Simulation summary

1. AlAuS2 (I-42d, No. 122): HSE computed band gap 1.93 eV
2. TiSiSe (P4/nmm): PET-OMAD-S (machine-learned potential) formation energy -0.97 eV/atom
3. ScBr2I (C2/m, No. 12), ε_biax = +2.4% in the (001) plane: RS-DDH computed band gap 4.35 eV
4. Al2Te2S3 (C2/m), on the lattice of Ga2Te2S3: r2SCAN+rVV10 (remark: doubtful) mean electron effective mass 0.56 m_e